DFT results

| formula | system | functional | remark | result |
|---|---|---|---|---|
| otherwise hydrogen-covered silicon (001)-(2×1) surface | reaction Si2H5* + H* → SiH2* + SiH4(g) (elimination from an adsorbed fragment; the group's SiH3 leaves with the other site's H, and its Si atom bonds to that site) at the two atoms of one dimer (Si-Si2H5 and Si-H), 2.36 nm² surface cell | transition-state theory on RPBE//r2SCAN+rVV10 | not checked against measurements | log10 of the rate constant of crossing the barrier in s⁻¹ (400 °C) -4.6; log10 of the rate constant of crossing the barrier in s⁻¹ (600 °C) -0.3; log10 of the rate constant of crossing the barrier in s⁻¹ (800 °C) 2.4; log10 of the rate constant of crossing the barrier in s⁻¹ (1000 °C) 4.3 |
| AlN(101̄0), outermost Al atoms each bonded to one NH₂, outermost N atoms each bonded to one H | reaction N-H* + SiH2Cl2 → N-SiH2Cl* + HCl (first ligand exchange), 0.93 nm² surface cell | transition-state theory on r2SCAN+rVV10 | this method missed its lab check on barriers; a barrierless path may exist; a higher saddle may lie on the way; the saddle may be that of another motion | log10 of the rate constant of crossing the barrier in s⁻¹ (from the adsorbed state, 300 °C) 2.8; log10 of the rate constant of crossing the barrier in s⁻¹ (from the adsorbed state, 400 °C) 4.5 |
| stepped 4H-SiC(0001) surface with bilayer steps, H-terminated except at the reaction site | reaction SiCl3CH3(g) → SiCl2CH3* + Cl* (dissociative adsorption) at two neighbouring atoms of a step's edge (bare C and bare C), 2.62 nm² surface cell | transition-state theory on rev-vdW-DF2//r2SCAN+rVV10 | r2SCAN+rVV10 missed its lab check on barriers; a spin crossing wasn't calculated; its electronic state is in doubt; the saddle may be that of another motion | log10 of the rate constant of crossing the barrier in s⁻¹ (from the adsorbed state, 1100 °C) 6.9 |
| β-Si3N4(0001) with 6.0 NH2 and 6.0 NH per nm² | etch step (*N)2SnF2 + HCl(g) → (*N)SnClF2 + *NH (HCl breaking the Sn-N back bond; once the site has reacted with 1 HF; Sn in place of the reacting Si atom; the site also has a dative bond to *NH2), 1.50 nm² cell | transition-state theory on HSE06-D3(BJ)//r2SCAN+rVV10 | r2SCAN+rVV10 missed its lab check on barriers; a higher saddle may lie on the way; a lower adsorbed state, with the proton already passed, may exist; a proton is already shared or passed in the adsorbed state | log10 of the rate constant of crossing the barrier in s⁻¹ (from the adsorbed state, 25 °C) -36.3; log10 of the rate constant of crossing the barrier in s⁻¹ (from the adsorbed state, 250 °C) -15.3; log10 of the rate constant of crossing the barrier in s⁻¹ (from the adsorbed state, 600 °C) -4.1 |
| hydroxylated monoclinic-phase ZrO₂ (1̄11), bridging OH site density 4.5 per nm² | reaction O-H* + MoO2Cl2 → O-MoO2Cl* + HCl (first ligand exchange), 1.33 nm² surface cell | transition-state theory on rev-vdW-DF2//r2SCAN+rVV10 | r2SCAN+rVV10 missed its lab check on barriers | log10 of the rate constant of crossing the barrier in s⁻¹ (from the adsorbed state, 100 °C) 7.6; log10 of the rate constant of crossing the barrier in s⁻¹ (from the adsorbed state, 200 °C) 8.6; log10 of the rate constant of crossing the barrier in s⁻¹ (from the adsorbed state, 300 °C) 9.3; log10 of the rate constant of crossing the barrier in s⁻¹ (from the adsorbed state, 400 °C) 9.8 |
| hydroxylated α-Al₂O₃(0001) surface (15.3 bridging OH nm⁻²) | reaction OH* + aniline → NHPh* + H2O (surface group's replacement), 1.37 nm² surface cell | transition-state theory on HSE06-D3(BJ)//r2SCAN+rVV10 | not checked against measurements; a higher saddle may lie on the way; a lower path may exist; the product isn't quite the equation's; the products lie above the transition state | log10 of the rate constant of crossing the barrier in s⁻¹ (from the adsorbed state, 100 °C) -25.4; log10 of the rate constant of crossing the barrier in s⁻¹ (from the adsorbed state, 200 °C) -17.2; log10 of the rate constant of crossing the barrier in s⁻¹ (from the adsorbed state, 300 °C) -11.9; log10 of the rate constant of crossing the barrier in s⁻¹ (from the adsorbed state, 400 °C) -8.1 |
| otherwise hydrogen-terminated silicon (001)-(2×1) with one antimony atom in the nearest equivalent top site not bonded to the reaction site | reaction SiHCl3(g) → SiHCl2* + Cl* (dissociative adsorption) at the two atoms of one dimer (bare Si and bare Si), Sb without H, 2.36 nm² supercell | transition-state theory on HSE06-D3(BJ)//r2SCAN+rVV10 | r2SCAN+rVV10 missed its lab check on barriers | log10 of the rate constant of crossing the barrier in s⁻¹ (from the adsorbed state, 800 °C) 11.2; log10 of the rate constant of crossing the barrier in s⁻¹ (from the adsorbed state, 1000 °C) 11.3 |
| F-terminated bixbyite In₂O₃(111) (3.4 F nm⁻²) | ligand transfer F* + Sn(acac)2 → acac* + SnF(acac), which hands acac to a top In atom (originally bonded to 3 O and 3 F), 1.78 nm² surface cell | transition-state theory on HSE06-D3(BJ)//r2SCAN+rVV10 | r2SCAN+rVV10 missed its lab check on barriers; a higher saddle may lie on the way; a lower path may exist; the barrier may be largely the molecule's release from another site; the products lie above the transition state | log10 of the rate constant of crossing the barrier in s⁻¹ (from the adsorbed state, 150 °C) 1.8; log10 of the rate constant of crossing the barrier in s⁻¹ (from the adsorbed state, 250 °C) 3.9; log10 of the rate constant of crossing the barrier in s⁻¹ (from the adsorbed state, 350 °C) 5.3 |